First-principles data

[r2SCAN+rVV10//rev-vdW-DF2] CH3CHCH2 on Ru(0001) (remark: the same calculation in rev-vdW-DF2 missed its lab check on binding energies): ΔG_ads (harmonic approximation, 200 °C, 10 Pa) = -0.48 eV, ΔG_ads (harmonic approximation, 300 °C, 10 Pa) = -0.21 eV, ΔG_ads (harmonic approximation, 400 °C, 10 Pa) = 0.05 eV
[rev-vdW-DF2] HCHO adsorption on Ni-terminated δ-Ni2Si(100), axes ordered b < a < c (remark: this method missed its lab check on binding energies): ΔG_ads (harmonic approximation, 200 °C, 10 Pa) = 0.19 eV, ΔG_ads (harmonic approximation, 300 °C, 10 Pa) = 0.44 eV, ΔG_ads (harmonic approximation, 400 °C, 10 Pa) = 0.69 eV
[RPBE//rev-vdW-DF2] HCHO on Mo(111) (remark: the same calculation in rev-vdW-DF2 missed its lab check on binding energies): ΔG_ads (harmonic approximation, 200 °C, 10 Pa) = -0.22 eV, ΔG_ads (harmonic approximation, 300 °C, 10 Pa) = 0.03 eV, ΔG_ads (harmonic approximation, 400 °C, 10 Pa) = 0.29 eV
[optB88-vdW//rev-vdW-DF2] cyclo[CH2CH2CH2CH2CH2CH2CH2CH2] adsorbed on Ir(111) (remark: the same calculation in rev-vdW-DF2 missed its lab check on binding energies): ΔG_ads (harmonic approximation, 200 °C, 10 Pa) = 0.26 eV, ΔG_ads (harmonic approximation, 300 °C, 10 Pa) = 0.52 eV, ΔG_ads (harmonic approximation, 400 °C, 10 Pa) = 0.77 eV
[r2SCAN+rVV10//rev-vdW-DF2] AlF2I adsorbed on Al-terminated γ-TiAl(110) (remark: the same calculation in rev-vdW-DF2 missed its lab check on binding energies; the slab's lower magnetic state isn't used): ΔG_ads (harmonic approximation, 200 °C, 10 Pa) = -1.18 eV, ΔG_ads (harmonic approximation, 300 °C, 10 Pa) = -0.90 eV, ΔG_ads (harmonic approximation, 400 °C, 10 Pa) = -0.63 eV
[optB88-vdW//rev-vdW-DF2] SiH3Cl* on Si/Ti-terminated Ti5Si3(0001) (remark: the same calculation in rev-vdW-DF2 missed its lab check on binding energies; the program warned about an electronic state): ΔG_ads (harmonic approximation, 200 °C, 10 Pa) = -1.30 eV, ΔG_ads (harmonic approximation, 300 °C, 10 Pa) = -1.04 eV, ΔG_ads (harmonic approximation, 400 °C, 10 Pa) = -0.78 eV
[optB88-vdW//rev-vdW-DF2] cyclo[C(CH3)(SiH3)CHCHCHCH] adsorbed on Sc/Si-terminated ScSi(010) (axes c < a < b) (remark: the same calculation in rev-vdW-DF2 missed its lab check on binding energies; the program warned about an electronic state): ΔG_ads (harmonic approximation, 200 °C, 10 Pa) = -0.82 eV, ΔG_ads (harmonic approximation, 300 °C, 10 Pa) = -0.53 eV, ΔG_ads (harmonic approximation, 400 °C, 10 Pa) = -0.24 eV
[RPBE//rev-vdW-DF2] RhH(CO)4 adsorbed on Rh(111) (remark: the same calculation in rev-vdW-DF2 missed its lab check on binding energies; a bond is so stretched that an adsorbate may be little more than its pieces; some starts fell apart, so it may be short-lived): ΔG_ads (harmonic approximation, 200 °C, 10 Pa) = -0.61 eV, ΔG_ads (harmonic approximation, 300 °C, 10 Pa) = -0.31 eV, ΔG_ads (harmonic approximation, 400 °C, 10 Pa) = -0.02 eV
[optB88-vdW//rev-vdW-DF2] SiF3CH3 adsorbed on Si-terminated C49-TiSi2(021) (axes a < c < b) (remark: the same calculation in rev-vdW-DF2 missed its lab check on binding energies): ΔG_ads (harmonic approximation, 200 °C, 10 Pa) = 0.77 eV, ΔG_ads (harmonic approximation, 300 °C, 10 Pa) = 0.99 eV, ΔG_ads (harmonic approximation, 400 °C, 10 Pa) = 1.21 eV
[rev-vdW-DF2] NbI4 surface species on a NbSi2(10-12) slab with silicon termination (remark: this method missed its lab check on binding energies; the surface itself rearranges): ΔG_ads (harmonic approximation, 200 °C, 10 Pa) = -2.68 eV, ΔG_ads (harmonic approximation, 300 °C, 10 Pa) = -2.39 eV, ΔG_ads (harmonic approximation, 400 °C, 10 Pa) = -2.09 eV
[rev-vdW-DF2] CH3CH2CH3* on tetragonal MoSi2(110) (Mo/Si termination) (remark: this method missed its lab check on binding energies): ΔG_ads (harmonic approximation, 200 °C, 10 Pa) = 0.60 eV, ΔG_ads (harmonic approximation, 300 °C, 10 Pa) = 0.81 eV, ΔG_ads (harmonic approximation, 400 °C, 10 Pa) = 1.03 eV
[rev-vdW-DF2] Al/Sc-terminated Al3Sc(111) with adsorbed cyclo-C(CH3)CH2CH2CH2CH (remark: this method missed its lab check on binding energies): ΔG_ads (harmonic approximation, 200 °C, 10 Pa) = 0.59 eV, ΔG_ads (harmonic approximation, 300 °C, 10 Pa) = 0.84 eV, ΔG_ads (harmonic approximation, 400 °C, 10 Pa) = 1.09 eV